Calculated properties

* MoO2I2* → MoO2I* + I* on Mo(321) already carrying 10.8 × 10¹⁴ H adatoms/cm², supercell area of 1.11 nm²: harmonic transition-state theory on r²SCAN+rVV10//rev-vdW-DF2 (remark: the same calculation in rev-vdW-DF2 missed its lab check on clean surfaces' barriers; the layer rearranges into a higher form than its reference, and a lower one may exist; may be too fast, as any rise to the separated fragments isn't counted) log10 of the reactive sticking coefficient at 300 °C, neglecting site blocking by the layer 0.0
* reaction Rh(acac)(cod)* → Rh(CH3C(O)CHC(CH2)O)(cod)* + H* on Rh(111) precovered with 5.1 O per nm², 1.57 nm² cell, acac: acetylacetonate, cod: 1,5-cyclooctadiene: harmonic transition-state theory on r²SCAN+rVV10//rev-vdW-DF2 (remark: the same calculation in rev-vdW-DF2 missed its lab check on clean surfaces' barriers; any barrier to entering the layer is left out; the slab's lower magnetic state isn't used; may be too fast, as any rise to the separated fragments isn't counted) log10 of the reactive sticking coefficient at 300 °C, neglecting site blocking by the layer 0.0